First-principles data

Within r2SCAN, Ge2SnC2 in Ima2, orthorhombic is found to have an average volume per atom of 16.5 Å3/atom. NiIrFeV in Pmmm, orthorhombic was studied in PBEsol+SOC (remark: doubtful), where its mean density of states in a window of roughly ±0.2 eV centred on E_F equals 0.652 states/eV per atom, its maximum spin magnetic moment on a single atom equals 1.952 Bohr magnetons and its largest single-atom μ_orb (magnitude) equals 0.065 Bohr magnetons. Within r2SCAN, PdIr3Mn in Imm2, orthorhombic (remark: not the ground state) is found to have a net magnetic moment μ of 0.57 μB/atom. Within HSE12, Cr3WNb4N4 in Amm2, orthorhombic (+1% [100] uniaxial strain) is found to have a mean density of states in a window of roughly ±0.4 eV centred on E_F of 0.258 states/eV per atom. Within MACE-MPA-0 (machine-learned potential), Bi2NiCu3Au2 in Amm2, orthorhombic is found to have a G_VRH of 18.86 GPa, a Young's modulus E in the Hill approximation of 52.59 GPa, a Poisson's ratio ν_H in the Hill approximation of 0.394, a polycrystalline longitudinal sound velocity of 2.987 km s⁻¹, an isotropic aggregate V_S of 1.250 km s⁻¹ and a Debye temperature Θ_D from the average sound velocity of 159.9 K. Within HISS, NiRh2Ru7 in P3m1, trigonal is found to have a mean density of states in a window of roughly ±0.2 eV centred on E_F of 0.653 states/eV per atom. Ni3IrTi3Si5 in R3m, rhombohedral was studied in r2SCAN, where its lattice parameter a equals 3.894 angstrom, its unit-cell parameter c equals 40.35 angstrom, its volumetric mass density equals 6.131 g/cc, its mean nearest-neighbour (NN) spacing equals 2.374 angstrom, its shortest Si–neighbor distance in the first coordination shell equals 2.310 angstrom and its longest Si–neighbour distance in the first coordination sphere equals 3.001 angstrom. TiCo in Pm-3m (-1.2% uniaxial strain along [111]) was studied in vdW-DF, where its mean density of states in a window of roughly ±0.2 eV centred on E_F equals 1.125 states/eV per atom, its average band velocity magnitude at E_F equals 3.048 10⁵ m/s, its spin polarisation near the Fermi level equals 20.55 %, its maximum spin magnetic moment on a single atom equals 0.827 Bohr magnetons, its elastic strain energy equals 1.152 meV atom⁻¹ and its uniaxial normal stress (compression negative) equals -1.954 GPa. Within MACE-MPA-0 (machine-learned potential), Li2AgAsI6 in R-3 is found to have a G_VRH of 6.77 GPa, a Young's modulus E in the Hill approximation of 17.84 GPa, an elastic stiffness coefficient c11 of 30.55 GPa, an elastic stiffness coefficient c12 of 11.05 GPa, an elastic stiffness coefficient c13 of 10.07 GPa and an elastic stiffness coefficient c33 of 24.88 GPa. CdMgS2 in P3m1, trigonal ((10-10) plane strained biaxially by -1%) was studied in B3PW91, where its calculated lowest direct bandgap equals 3.363 eV. ZrHf3S5Se3 in P3m1, trigonal was studied in PET-OMAD-S+D3(BJ) (machine-learned potential), where its elastic stiffness coefficient c44 equals 21.93 GPa and its Poisson's ratio ν_H in the Hill approximation equals 0.213. GdSrF5 in P4/mmm, tetragonal was studied in SevenNet-0+D3(BJ) (machine-learned potential) (remark: without LO-TO splitting), where its top zone-centre optical mode equals 416 cm-1. Within PET-OMat-S (machine-learned potential), FeCaAs2O6 in R3, rhombohedral is found to have an average volume per atom of 15.3 Å3/atom. MnPtZn2 in P4/mmm (at 2.5 GPa) was studied in HSE06, where its net magnetic moment μ equals 1.07 μB/atom. Within PBEsol, SnLu4Te4 in C2/m, monoclinic is found to have a mean density of states in a window of roughly ±0.2 eV centred on E_F of 0.160 states/eV per atom. Within HSE06, Ru2MoAl3 in P4/mmm, tetragonal (remark: doubtful: it includes the strain energy of another functional's geometry) is found to have a ΔE_f of -0.61 eV per atom. CuMoTi6 in Pmmm, orthorhombic was studied in MACE-MPA-0 (machine-learned potential), where its average volume per atom equals 16.1 Å3/atom. Within r2SCAN, AlCoF6 in R-3, rhombohedral (in the unit cell of IrAlF6) is found to have a net magnetic moment μ of 0.50 μB/atom. PbSnS3 in Cmcm was studied in PBEsol (remark: doubtful), where its mean high-frequency relative permittivity equals 12.53 and its mean long-wavelength refractive index equals 3.539. Within MACE-MPA-0 (machine-learned potential), AgFeClBr3 in P1 is found to have a ΔE_f of -0.69 eV per atom. Within PBEsol+DMFT, FeAl4 in I4/m is found to have a largest paramagnetic-state d-shell local moment at long times of 0.407 Bohr magnetons, a maximum equal-time d-shell moment of 1.731 Bohr magnetons and a QP mass enhancement of 1.304. Within PBEsol, CaFeSi2O6 in C2/c (spins ferromagnetic) is found to have a maximum spin magnetic moment on a single atom of 3.397 Bohr magnetons. Within PBEsol, Pu3Ge in P4mm, tetragonal is found to have an average volume per atom of 20.6 Å3/atom. Within HSE12, WZr8 in I4/mmm, tetragonal ((001) plane strained biaxially by +0.5%) is found to have a mean density of states in a window of roughly ±0.2 eV centred on E_F of 1.167 states/eV per atom.